Computed values

aqueous oxidation of the Si-Si bond of Si(OH)3-SiH2BH3⁻ (a cluster model of boron-doped silicon) by H2O2, 3 further explicit waters, etchant at 1 mol/L, one-step oxidation; LC-ωPBE-D3(BJ)/SMD//B3LYP-D4 (remark: this method missed its lab check); Gibbs energy barrier at 25 °C (largest rise from the reactants or any minimum reached first) 142.0 kJ/mol; log10 of the Eyring rate per bond in s⁻¹ (25 °C, 1 mol/L of etchant) -12.1
a-ZrSiO4, reaction Zr-O + NH3 → Zr-NH2 + H-O of one molecule with one Zr-O bond, at one 1.93 Å bond picked for a low transition state and for a low product, with the attacked Zr bonded to 7 O, and the leaving O to 2 Zr at an angle of 116° to the bond; rev-vdW-DF2 on r2SCAN+rVV10 geometries (remark: the same calculation in r2SCAN+rVV10 missed its lab check on reaction energies; a learned potential made the glass; other bonds change too; the search is unsure in glasses with a metal; the attacked bond doesn't fully break); reaction energy (from the free gas and the empty glass, negative if favourable) -0.52 eV
silicon carbodiimide nitride [Aea2], Mg_C defect; DD-RSH-CAM (remark: this charge state isn't settled); distance from the Mg atom to its nearest neighbour, N (charge -1) 1.91 Å; displacement of the Mg atom from the lattice site (charge -1) 1.52 Å; distance from the Mg atom to its nearest neighbour, N (charge -2) 1.91 Å; displacement of the Mg atom from the lattice site (charge -2) 1.11 Å
h-BN [P63/mmc], B on N's site next to O on N's site, at the measured lattice, charge 0, spin 1/2, about C1 symmetry, nucleus: N with 3 B at 1.44 to 1.45 Å, 3.27 Å from the atom with the most spin, the lower in isotropic coupling's size of 2 such; HSE06; principal ¹⁴N hyperfine value (smallest in size) 2.30 MHz; principal ¹⁴N hyperfine value (middle in size) 2.35 MHz; principal ¹⁴N hyperfine value (largest in size) 4.66 MHz; core-polarization part of the isotropic ¹⁴N hyperfine coupling -0.63 MHz
substitutional indium (In_Hf) near the interface in an amorphous HfO2-on-InGa3Zn2O8 stack, both layers amorphous, 0.6 Å into the amorphous HfO2 from interface 2, at a site bonded to 6 O; HSE06 (remark: one site in one model; a metastable level; includes a wider rearrangement of the stack; involves a charge at which the stack's own anions bond to each other; not converged with the cell's size; this method missed its lab check); transition level above valence band of amorphous InGa3Zn2O8 (+1/0) 2.26 eV; transition level below conduction band of amorphous InGa3Zn2O8 (+1/0) 0.60 eV; transition level above valence band of amorphous HfO2 (+1/0) 2.19 eV; transition level below conduction band of amorphous HfO2 (+1/0) 3.36 eV
the gas-phase dissociative electron attachment e⁻ + VEtCl3 → VEtCl2 + Cl⁻; CCSD(T)//ωB97X-D3(BJ) (remark: not checked against measurements; some of this molecule's thresholds have a large triples correction); thermochemical threshold energy at 0 K -0.05 eV
hydroxylated (0001) slab of wurtzite ZnO (bridging OH: 5.6 nm⁻²), surface O atom (bonded to Zn, and to Si of the adsorbate; accepting an H bond from O; 0.6 Å above the adsorbate-free surface's top heavy atom) beside reacted SiHCl3 (split into Cl2HSi (on O) and Cl (on Zn)), coverage 0.92 per nm²; HSE06 ΔSCF on r2SCAN+rVV10 geometries (remark: its lab check passed, but had no case like this; the slab has an unscreened polarization field; the slab's own field lowers the top's lines by roughly 0.2 eV against the substrate's; other products may be lower); core-level O 1s binding energy (from the vacuum level of the adsorbate-free surface, calibrated to one measured line) 534.09 eV; core-level O 1s binding-energy shift (relative to the substrate's own line) 0.98 eV
a free-standing (101) film of 6 cation layers cut from tetragonal (P42/nmc) Hf0.5Zr0.5O2, indexed on a 3.6 × 3.6 × 5.2 Å cell, Hf and Zr in alternate planes, with 2 H2O taken up on each face, doped with 2 La for Hf and 1 O vacancy per 45 Å² cell, dopants in the middle layers; LDA on r2SCAN+rVV10 geometries (remark: not checked against measurements; the doped film is only metastable); solution energy (taking up hexagonal La2O3 and giving off monoclinic HfO2) -0.055 eV per La